Simulation summary

* NaRhSi2O6 (space group C2/c): r2SCAN volume 10.7 Å³ per atom
* CsSc3S4 (space group R-3m): r²SCAN+rVV10 volume 21.2 Å³ per atom